Within PBEsol, As substituting for N in wurtzite AlN (P63mc) (1 in 18) (remark: doubtful) is found to have a substitution energy of 5.28 eV.